We ran ωB97M-V/SMD//B3LYP-D4 with 12 explicit outer waters on [Sn(C6H6O7)(OH)2(H2O)2](aq) (octahedral, singlet, ligand bound by 1 alcohol O and 1 carboxyl O, protonated at carboxyl O ×2; ligand, in any protonation state: citrate) and found that its summed IAO partial charge of the outer waters is 0.29 e. We ran ωB97M-V/SMD//B3LYP-D4 with 12 explicit outer waters on aqueous [Ru(CH4N2O)(H2O)5]³⁺ (octahedral, doublet, ligand bound by 1 carbonyl O; ligand, in any protonation state: urea) and found that its summed IAO partial charge of the outer waters is 0.81 e.